Computed values

a parallel-aligned InSe homobilayer halfway along the AbbA BccB to AbbA CaaC switching pathway (2 GPa out-of-plane compression, bottom-to-top site notation, anions capitalized) was studied in rev-vdW-DF2 (remark: not checked against measurements; sensitive to the choice of valence shells), where its energy (enthalpy) relative to AbbA BccB stacking equals 43.86 meV per unit cell and its distance from the top atomic plane of the lower layer to the bottom atomic plane of the upper layer equals 2.851 Å.